Simulation summary

Calculations on the gas-phase reaction ZnMe(SiH3) → Zn(SiH3) + Me with ωB97M-V//PBE0-D3(BJ) (remark: this method missed its lab check) yield a bond dissociation energy at 298 K (as an enthalpy) of 299.0 kJ/mol, a ΔGr at 298 K and 1 bar of 256 kJ/mol, a ΔGr at 500 K and 1 bar of 225 kJ/mol and a ΔGr at 700 K and 1 bar of 194 kJ/mol. With DD-RSH-CAM, we obtain for the point defect Re(Zn) in wurtzite ZnO (P6_3mc) (remark: spin-orbit coupling matters here, and is left out; less sure for a partly filled d or f shell; the host's gap may be too wide) a (3+/4+) level relative to the valence band maximum of 0.70 eV, a (3+/4+) level's depth below the conduction band minimum of 3.24 eV, a (2+/3+) level relative to the valence band maximum of 2.87 eV and a (2+/3+) level's depth below the conduction band minimum of 1.07 eV.